Calculated properties

crystal  space group  system  theory  result
InP<sub>4</sub>N<sub>7</sub>(100) slab  Pmn2<sub>1</sub>  P termination above N and, on the other side, InN termination above P  r2SCAN  surface energy γ̄ (mean of top and bottom surfaces) 1.52 J/m^2; average isotropic surface stress (positive = tensile) 1.3 N/m
Ti<sub>6</sub>PdSb(100) slab  Pm-3  Ti<sub>2</sub>Sb termination above Ti and, on the other side, Ti termination above Ti<sub>2</sub>Pd  r2SCAN  surface energy γ̄ (mean of top and bottom surfaces) 1.77 J/m^2; average isotropic surface stress (positive = tensile) 1.4 N/m
Ca<sub>3</sub>IrO<sub>6</sub>(001) slab  P2<sub>1</sub>/c  O termination above O and CaIr and, on the other side, O termination above 2 Ca  r2SCAN  surface energy γ̄ (mean of top and bottom surfaces) 1.22 J/m^2; energy of occupied surface states above the valence band maximum 0.36 eV; average isotropic surface stress (positive = tensile) 0.1 N/m
La<sub>2</sub>CuAuAl<sub>6</sub>(001) slab  P4mm  La termination above Al and, on the other side, Cu termination above 2 Al  r2SCAN  surface energy γ̄ (mean of top and bottom surfaces) 1.45 J/m^2; average isotropic surface stress (positive = tensile) 0.0 N/m